Computed values

compound, symmetry, case, functional, result
Cd3Mn2Te5, Cm, "As substituting for Te (site 3 of 5), 1 in 15", PBE, cell length a 7.954 Å; unit-cell parameter b 4.594 Å; cell parameter along the c axis 18.69 Å; avg. dopant–NN distance (4 neighbors) 2.540 Å; ΔV_atom/V_atom -2.381 %
8H-ZnS, P63mc, "Cl substituting for S (site 4 of 4), 1 in 24", PBE, cell length a 3.870 Å; cell parameter along the c axis 25.34 Å; avg. dopant–NN distance (4 neighbors) 2.596 Å; ΔV_atom/V_atom 1.732 %
trigonal Ge1 Si11, P3m1, "B substitutional on Si (site 9 of 11), 1/44 substitution", PBE, cell length a 3.846 Å; cell parameter along the c axis 19.07 Å; avg. dopant–NN distance (4 neighbors) 2.109 Å; ΔV_atom/V_atom -1.937 %
GaAl2PAs2, Imm2, -, PBE, cell length a 4.004 Å; unit-cell parameter b 12.00 Å; cell parameter along the c axis 5.655 Å; theoretical density 3.721 g cm⁻³; mean nearest-neighbor separation 2.418 Å; smallest interatomic separation 2.384 Å